{"compound": "K2ZnH4 (potassium tetrahydridozincate)", "space_group": "No. 62", "method": "r²SCAN", "nearest neighbours (Zn–H) [Å]": 1.63, "nearest neighbours (K–H) [Å]": 2.73}
{"compound": "defect chalcopyrite cadmium indium telluride", "space_group": "No. 82", "method": "r2SCAN+rVV10 shifted to the HSE06 gap", "refractive index at 589 nm (across c)": 3.42, "refractive index at 589 nm (along c)": 3.44}